a (112̄0)-oriented rhombohedral ordered Zr₀.₅Ti₀.₅N surface in #166 (7.8 Å slab) was studied in optB88-vdW (remark: doubtful), where its density of states within about 0.2 eV of the Fermi level equals 0.490 states/eV per atom. Within GGA-PBEsol, monoclinic SnSi₂ in #8 is found to have a formation energy of 0.12 eV/atom. Within r²SCAN+rVV10, an isolated sheet of rhombohedral GeSb₂Te₄ in #160 (2-layer slab) is found to have a cleavage energy of 0.35 J/m2. Within PET-OMat-S+D3(BJ) (machine-learned potential), tetragonal Li₃PSe₄ in #121 is found to have an elastic constant C44 of 15.63 GPa and a highest zone-centre vibration of the computed cell of 422.6 cm⁻¹. Within GGA-PBE, a (112̄0)-oriented rhombohedral RuBiO₃ surface in #161 (8.7 Å slab) is found to have a work function of 4.58 eV. Within optB88-vdW, a (010)-oriented orthorhombic ordered NiGe₀.₅Si₀.₅ surface in #31 (10.7 Å slab) is found to have a work function of 4.65 eV. Within r2SCAN meta-GGA, the (110) surface of YSc2N3 in I4/mmm (6.9 Å film) is found to have an ionization energy of 3.27 eV. hexagonal RhHfSi in #189 was studied in GGA-PBEsol, where its density of states within about 0.4 eV of the Fermi level equals 0.543 states/eV per atom. Within PBE+D3(BJ), a neutral O interstitial in ZrNCl in R-3m (24-atom cell, from the pure elements) is found to have a formation energy of 0.88 eV. a (110)-oriented B2 RhY surface in #221 (12.0 Å slab) was studied in GGA-PBE, where its work function equals 3.56 eV. Within HSE06 hybrid DFT, monoclinic ordered PbSe₀.₆Te₀.₄ in #12 is found to have a calculated band gap of 0.98 eV. Within EAM (force field), trigonal Cu₂Co in #164 (remark: without LO-TO splitting) is found to have a highest zone-center phonon frequency of 255 cm-1.